First-principles data

According to DFT-HSE06, H2Mg5O6 [P-3m1] has a theoretical direct band gap of 6.01 eV.
According to DFT-HSE06, Al2As3Ga [Cc] has a theoretical direct band gap of 2.32 eV, a bandgap calculated with spin–orbit coupling (SOC) of 1.98 eV, a crystal density of 4.20 g/cm³ and an energy above the convex hull of competing phases of 3 meV per atom.